HSEsol gives Mo3S4SeTe (Cm, no. 8) a computed direct gap Eg,dir of 1.979 eV.
GGA-PBEsol predicts that barium at the rubidium position (Ba_Rb) in rocksalt rubidium hydride (1 out of 27) (remark: doubtful) has a substitution energy E_sub of 0.07 eV.
r²SCAN predicts that Ge substituting for Si (next to 5 Si and 5 Ti) in HfTi3Si8 (C222) (1 in 24) has a density of states N(E) averaged over approximately EF ± 0.4 eV of 0.340 states/eV per atom.
GGA-PBEsol predicts that the (11-20) surface of Cd4HgS5 (R3m) (8.3 Å film) has an ionization energy of 5.88 eV.
GGA-PBE predicts that ordered TiSi0.5Ge0.5 (C2/m, no. 12) has a density of states N(E) averaged over approximately EF ± 0.2 eV of 0.562 states/eV per atom, an isotropic shear modulus μ (Hill approximation) of 52.81 GPa and an E_VRH of 138.5 GPa.
DFT-LDA gives the BeZnO2 (11-20) surface (P3m1, no. 156) (film thickness 8.9 Å) an ionization energy of 6.34 eV.
GGA-PBEsol gives the Zr2InC MAX phase (10-10) surface (film thickness 14.4 Å) a density of states N(E) averaged over approximately EF ± 0.2 eV of 0.537 states/eV per atom.
GGA-PBE gives TiVSi4 (Pm, no. 6) a cell length a of 3.483 Å, a b-axis length of 3.570 Å, a c-axis length of 6.848 Å, a volumetric mass density of 4.258 g/cm^3, a nearest-neighbor distance averaged over all atoms of 2.484 Å and an average nearest-neighbor distance around Ti (CN = 10) of 2.647 Å.
GGA-PBEsol predicts that selenium at the bromine position (Se_Br) in Mg2VBr6 (P-31m, no. 162) (x_Se = 5.56%) has a computed largest gap near EF of 0.589 eV and a computed energy separation between the highest filled and lowest empty states of 0.131 eV.
DFT-LDA predicts that the neutral tungsten vacancy (V_W) (site 1 of 2) in a sheet of W2MoS6 (cell size N_atoms = 27) (remark: doubtful: the moment doesn't fit the electron count, so bands are partly filled on this k-mesh) has a net spin magnetization integrated over the cell of 1.843 Bohr magnetons and a maximum spin magnetic moment on a single atom of 0.148 Bohr magnetons.
GGA-PBE predicts that LiInTe2 (P3m1) has a ΔEf of -0.57 eV atom⁻¹.
optB88-vdW gives the alpha-iron (001) surface (film thickness 7.0 Å) (remark: doubtful: it includes the strain energy of another functional's geometry) a specific surface energy of 2.77 J/m2. When Fe (δ, Im-3m) is measured, the mean surface energy is 2.08 J/m² (at the melting point).
PET-OMAD-S (machine-learned potential) gives platinum at the palladium position (Pt_Pd) in PdNiSi2 (P21/m, no. 11) (1 out of 8) a substitution energy E_sub of -0.33 eV.
DFT-LDA gives Rb2Sn2O3 (R-3m, no. 166) a computed bandgap energy of 0.75 eV.
HSE06@PBE predicts that an atomically thin sheet of ordered HfSe0.75S1.25 (Cm, no. 8) (1L) has an ionization energy of 6.41 eV.
GGA-PBE predicts that the (110) surface of L10 AuCu (P4/mmm) (10.3 Å film) has a specific surface energy of 1.14 J/m2.